Crystal & System & Method & Remark & Core-level O 1s binding-energy shift (relative to the mean line inside the β-Ga2O3) [eV] \\
\hline
a-SiO2/β-Ga2O3(001) & O atom (bonded to 2 Si at 1.61 to 1.62 Å with an angle of 136°; 6.1 Å into the amorphous SiO2 from the interface) in a stack & r2SCAN ΔSCF on HSE06 geometries & atoms' shifts narrowly missed their lab check; one small model of the interface; includes this model's interface dipole & 1.09 \\